We ran r2SCAN on a Ga atom (bonded to 4 O; 3.42 Å from the defect) at an O vacancy holding one H (charge -1; as H on metal; the missing O was bonded to 3 Ga; nearest metals Ga at 1.3 Å, Ga at 2.0 Å, Ga at 2.4 Å, Ga at 3.0 Å and Ga at 3.5 Å) in amorphous Ga-Zn oxide (Ga:Zn = 5:1) (remark: not checked against measurements; a learned potential made the glass; metals trap two of the electrons, and in HSE06 such forms are almost never as stable as charge +1; without the cell's charged background, about 0.2 eV higher per unit of positive charge; with the core hole its sign may differ) and found that its Ga 1s binding energy shift without final-state effects, relative to the Ga average in the defect-free film is 0.15 eV and its ΔE_B(Ga 1s, initial state) with respect to the same site in the defect-free cell is -0.03 eV.
When a lone rhodium adatom at a B step on Rh(111) whose edge has tin in every second site is calculated with transition-state theory on PBEsol (remark: the same calculation in r2SCAN+rVV10 missed its lab check on barriers; the adatom is metastable, as it's lower once it enters or rearranges the surface; the added element's arrangement is assumed), the single-path rate of adatom descent at the step via the hopping mechanism at 25 °C is 0.013 s⁻¹, the single-path rate of adatom descent at the step via the hopping mechanism at 100 °C is 8.7 s⁻¹, the single-path rate of adatom descent at the step via the hopping mechanism at 250 °C is 14000 s⁻¹ and the single-path rate of adatom descent at the step via the hopping mechanism at 400 °C is 880000 s⁻¹.
We ran optB88-vdW//rev-vdW-DF2 on a (111) slab of zirconium disilicide (space group Cmcm) (outer planes as cut: Si/Si2/Si/Zr at depths of 0.0/0.8/1.6/1.7 Å, axes: 3.7 × 14.8 × 3.7 Å) (remark: not checked against measurements) and found that its work function φ is 4.94 eV. Experiment gives ZrSi2 (Cmcm) a work function of 3.95 eV.
When the gas-phase dissociative ionization e⁻ + Rh(EtCp)(cod) → Rh(EtCp)⁺ + cod + 2 e⁻ (cod: 1,5-cyclooctadiene) is calculated with r2SCAN-D4//ωB97X-D3(BJ) (remark: not checked against measurements), the 0 K thermochemical threshold energy is 10.14 eV.
We ran ωB97M-V//r2SCAN+rVV10 on the reaction N-H* + Ru(tmm)(CO)3 → N-Ru(CO)3(tmm·H)* (Ru(tmm)(CO)3 = tricarbonyl(trimethylenemethane)ruthenium) on amorphous Si3N4 with surface densities of 4.3 NH2 and 4.3 NH per nm² (1.16 nm² supercell) (remark: r2SCAN+rVV10 missed its lab check on barriers; its edge-sharing tetrahedra may be unusually reactive; one patch of a glass that a learned potential made; the reference surface relaxed to a lower form; the saddle may be that of another motion; the slab has a lower form) and found that its energy of the transition state with respect to the separated reactants is 0.55 eV.
We ran PBEsol on HSE06 geometries on a vacancy of As next to interstitial H in zinc-blende GaAs (space group F-43m) (charge +1, spin 1/2, about Cs symmetry) (remark: this charge is never the stable one) and found that its combined contribution of all arsenic atoms to the net spin magnetisation is 0.31 electrons, its combined contribution of all gallium atoms to the net spin magnetisation is 0.60 electrons and its combined contribution of all hydrogen atoms to the net spin magnetisation is 0.09 electrons.
When S substituting for Si at the coincidence interface of Pnma NiSi(010) with Ta-terminated WC-type TaN(0001) (one solute atom per 1.42 nm², matched at 5:19 surface cells, rotated by 7.4°, TaN strained by 3.5% and -3%) is calculated with RPBE (remark: the same calculation in r2SCAN missed its lab check; an idealized interface, with no sites tried inside the TaN; the fracture surfaces are metastable; the conductor would break within itself first), the solute-induced change in the work of separation per solute atom in the Rice-Wang model, solute on the TaN side after fracture (negative = embrittling) is -2.77 eV.
When nitrogen incorporated on the oxygen sublattice adjacent to an indium monovacancy in bixbyite indium sesquioxide (charge +2, C1 symmetry, atom: the defect's N, with 2 O as neighbours) is calculated with r2SCAN (remark: the defect has a further local mode, which wasn't calculated), the maximum eigenvalue of the atom's 3×3 on-site Hessian block (all other atoms frozen) is 52.5 eV/Å², the intermediate principal value of the onsite force-constant tensor Φ_ii (all other atoms clamped) is 48.4 eV/Å² and the self-force constant along the softest principal axis with the rest of the lattice frozen is 2.14 eV/Å².
When the reaction Ti(N(CH3)2)2* + H* → Ti(N(CH3)2)* + HN(CH3)2* on Si-terminated C49-TiSi2(021) (axes a < c < b) is calculated with optB88-vdW//rev-vdW-DF2 (remark: this method puts whole depositions too far uphill), the ΔE of reaction with adsorbates at infinite separation is 0.24 eV.
When the reaction O-H* + Hf(MeCp)2Me(OMe) → O-Hf(MeCp)2Me* + MeOH (Hf(MeCp)2Me(OMe) = methoxo(methyl)bis(methylcyclopentadienyl)hafnium) on a-Al2O3 with an OH site density of 7.2 sites/nm² (2.22 nm² supercell) is calculated with r2SCAN+rVV10 (remark: this method missed its lab check on barriers; a lower path may exist; one patch of a glass that a learned potential made; the slab has a lower form), the energy of the transition state with respect to the separated reactants is -0.71 eV.
When fluorine incorporated on the carbon sublattice in 3C-carborundum (space group F-43m) (3C polytype, charge +2, spin 1/2, about C3v symmetry, nucleus: C with 4 Si at 1.88 to 1.89 Å, 3.57 Å from the atom with the most spin, mean of 3 alike) is calculated with HSE06 (remark: probably depends on the cell's size), the principal ¹³C hyperfine coupling constant of smallest magnitude is 9.96 MHz, the A(¹³C) principal value (second largest in magnitude) is 10.0 MHz, the A(¹³C) principal value (largest in magnitude) is 10.2 MHz and the core contribution to A_iso(¹³C) is 0.34 MHz.
We ran transition-state theory on optB88-vdW//r2SCAN+rVV10 (no better than guessing on published processes) on the initial uptake of MoCl5 after the inhibitor N,N-dimethylaniline (100 Pa; a full layer wherever it stays) on bare Mo(110) vs. a-SiO2 (4.1 OH/nm²) (precursor pressure at the surface 10 Pa) (remark: r2SCAN+rVV10 missed its lab check on sticking probabilities; first steps on ideal surfaces, not a film's selectivity; one patch of a glass that a learned potential made; the limits are for a further step that takes 1 s or no time; the slab has a lower form; this approach missed its lab check on selectivity; uptake on Mo(110) may be too high; uptake on SiO2 may be too low) and found that its lower limit of log_10[R_uptake(Mo(110))/R_uptake(SiO2)] at 550 °C is -3.1 and its upper end of the range of log10(rate on Mo(110) / rate on SiO2) for uptake at 550 °C is 1.0.
We ran optB88-vdW//r2SCAN+rVV10 on the reaction [C2H5O]* + HfCp(NMe2)3 → NMe2* + [C2H5O]Hf(C5H5)(NMe2)2 (HfCp(NMe2)3 = (cyclopentadienyl)tris(dimethylamido)hafnium) at a full inhibitor layer of ethanol (bound by EtOH + OH* → C2H5O* + H2O; 5.9 per nm²) on a-HfO2 with an OH site density of 6.7 sites/nm² (1.19 nm² supercell) (remark: not checked against measurements; one patch of a glass that a learned potential made) and found that its overall reaction energy, separated reactants to separated products is 0.52 eV.
When an extra Ru atom in amorphous SiO2 with one OH group to six Si (charge +3, Fermi level at mid-gap, mean over cells' lowest sites) is calculated with PBEsol on r2SCAN geometries (remark: not checked against measurements; the glass is a bond-switching model), the solution energy referenced to bulk Ru is 9.62 eV and the formation energy with μ_Ru set to the energy of an isolated Ru atom is 1.86 eV.
We ran ωB97M(2)//PBE0-D3(BJ) on the gas-phase reaction Ge(nPr)4 → GeH(nPr)3 + propene (remark: not checked against measurements) and found that its enthalpy of reaction at 298 K is 109.4 kJ mol⁻¹.
We ran r2SCAN on fluorine incorporated on the oxygen sublattice adjacent to gallium incorporated on the hafnium sublattice in hafnium zirconate (space group Pc) (ordered alloy, ground-state structure in each charge state) (remark: not checked against measurements) and found that its lowest eigenvalue of the elastic dipole tensor in charge state 0 (positive for lattice expansion) is -5.0 eV, its middle principal value of the elastic dipole tensor P_ij at q = 0 (positive = expands the crystal) is -2.2 eV and its highest principal component of the elastic dipole tensor, P_max (charge state 0, positive for expansion of the host) is 4.6 eV.
We ran ωB97M-V//ωB97X-D3(BJ) on cleavage of the SnCl2–NH3 bond in gas-phase SnCl2(NH3) (remark: not checked against measurements) and found that its bond dissociation energy (BDE) at 0 K is 0.91 eV.
When SiHBr2 adsorbed on the Si-terminated HfSi(210) surface (b < c < a) is calculated with optB88-vdW//rev-vdW-DF2 (remark: the same calculation in rev-vdW-DF2 missed its lab check; some starts fell apart, so it may be short-lived), the ΔE_f (vs. HBr(g), SiH4(g), H2(g)) is -3.54 eV.
When one Li atom on free-standing monolayer 1H-WSe2 with a vacancy of one W and three of its Se neighbours (cut from the upper face) is calculated with HSE06+rVV10 on r2SCAN+rVV10 geometries (remark: the same calculation in r2SCAN+rVV10 missed its lab check), the maximum binding energy over all sites, relative to the free atom (positive = bound) is 2.69 eV, the saddle-point energy for passing through, measured from the free-atom limit is -2.41 eV, the most favorable site energy, adatom on the perfect sheet as reference is -1.51 eV and the energy difference between the penetration transition state and an adatom on the pristine sheet, positive if the transition state is higher is -1.23 eV.
We ran PBE0-D3(BJ) on r2SCAN+rVV10 geometries on one Ar atom in glassy SiO2 (at the bottleneck of one simulation cell, within a ring of 7 Si and 7 O, centered 2.2 Å from the nearest atom of the unperturbed glass, shortest contact Ar···O 2.57 Å) (remark: not checked against measurements; a learned potential made the glass) and found that its gas permeation barrier, taken as the maximum insertion energy along the easiest path through the glass with respect to the free gas is 1.23 eV and its activation energy for diffusion, from the most stable site to the top of the easiest path through the glass is 1.39 eV.
We ran r2SCAN on hexagonal wurtzite ZnS (stress-free, single domain) (remark: not checked against measurements) and found that its piezoelectric stress coefficient e33 is 0.16 C m⁻², its piezoelectric stress coefficient e31 is -0.15 C m⁻², its piezoelectric stress coefficient e15 is -0.11 C m⁻² and its effective piezoelectric stress coefficient e31,f of a clamped film is -0.19 C m⁻².
We ran RPBE//rev-vdW-DF2 on the reaction SiHOCH3* → SiOCH3* + H* on Si-terminated TaSi2(10-12) (remark: not checked against measurements; the surface itself rearranges) and found that its ΔE of reaction with adsorbates at infinite separation is -0.20 eV.
We ran scalar-relativistic MP2 on an isolated neutral Tc–Cs atom pair (lowest-energy electronic solution found, head-on encounter, energy as E_CM) (remark: not checked against measurements) and found that its r_min at 1000 eV is 0.716 Å and its r_min at 3000 eV is 0.516 Å.
When tricarbonyl(trimethylenemethane)ruthenium adsorbed on a full inhibitor layer of butanal (bound by butanal → C4H7O* + ½ H2; 5.9 per nm²), less one molecule per cell, on pristine Mo(110) (1.54 nm² supercell) is calculated with r2SCAN+rVV10, the shortest carbon–hydrogen distance, from the molecule to an inhibitor is 2.71 Å, the height of the precursor's Ru relative to the undisturbed layer's topmost non-H atom is 2.5 Å and the Q_Bader(adsorbate) is -0.02 e.
When Cu_Ni substitutional defect in amorphous Zr61Ni39 (unweighted average over sites) is calculated with r2SCAN (remark: this method missed its lab check; a learned potential made the glass; only 2 sites gave a value; sites were chosen for an easy hop of the host's atom), the ΔQ relative to Ni self-diffusion (ΔE_m − E_b, vacancy mechanism, E_b > 0 for attraction) is -0.04 eV.
When the reaction SiCl4 → SiCl3* + Cl* (dissociative adsorption) on pristine Ru(0001) surface (1.01 nm² surface cell) is calculated with transition-state theory on rev-vdW-DF2//r2SCAN+rVV10 (remark: r2SCAN+rVV10 missed its lab check on barriers), the decadic logarithm of the rate per available site in 1/s, from the gas phase over the barrier, at 1 Torr and 200 °C is 4.5, the decadic logarithm of the rate per available site in 1/s, from the gas phase over the barrier, at 1 Torr and 300 °C is 4.1, the decadic logarithm of the rate per available site in 1/s, from the gas phase over the barrier, at 1 Torr and 400 °C is 3.8, the log10(k/s⁻¹) from the adsorbed state at 100 °C is 9.7, the log10(k/s⁻¹) from the adsorbed state at 200 °C is 10.3 and the log10(k/s⁻¹) from the adsorbed state at 300 °C is 10.8.
We ran rev-vdW-DF2 on the elementary step CH3C(O)NCH* + O* → CH3C(O)NC* + OH* on Co(0001) (remark: not checked against measurements) and found that its ΔE of reaction with adsorbates at infinite separation is 0.03 eV.
When the gas-phase dissociative electron attachment e⁻ + InH(OEt) → In(OEt) + H⁻ is calculated with PBE0-D3(BJ)//ωB97X-D3(BJ) (remark: not checked against measurements), the 0 K thermochemical threshold energy is 0.30 eV.
When an isolated pair of neutral Al and Xe atoms (lowest electronic state found, spin-unrestricted) is calculated with scalar-relativistic r2SCAN, the number of unpaired electrons (n_α − n_β) at r = 0.6 Å is 1, the number of unpaired electrons (n_α − n_β) at r = 0.7 Å is 1, the number of unpaired electrons (n_α − n_β) at r = 0.8 Å is 1, the number of unpaired electrons (n_α − n_β) at r = 0.9 Å is 1, the number of unpaired electrons (n_α − n_β) at r = 1 Å is 1 and the number of unpaired electrons (n_α − n_β) at r = 1.1 Å is 1.
When the gas-phase dissociative electron attachment e⁻ + Mo(tBu)F5 → Mo(tBu)F4 + F⁻ is calculated with ωB97M-V//ωB97X-D3(BJ) (remark: not checked against measurements), the 0 K thermochemical threshold energy is -0.12 eV.
We ran r2SCAN on A15 Nb3Ga (crystal structure from r2SCAN) (remark: the lattice has imaginary phonons at 295 K in one or more functionals) and found that its Sharvin conductance per unit area through the (001) plane is 0.941 ×10¹⁵ S/m², its Sharvin conductance per unit area through the (110) plane is 1.00 ×10¹⁵ S/m² and its Sharvin conductance per unit area through the (111) plane is 1.03 ×10¹⁵ S/m².
When an O atom (neighbours Ga at 1.87 Å (which has 4 O), Zn at 2.01 Å (4 O), Zn at 2.08 Å (4 O), In at 2.30 Å (6 O)) in InGaZnO4 quenched into the amorphous state at 270 K ps⁻¹ (quenched, defect-free, sample ID 5) is calculated with r2SCAN (remark: not checked against measurements; a learned potential made the glass), the O 1s binding energy shift without final-state effects, relative to the O average in the defect-free film is 0.60 eV.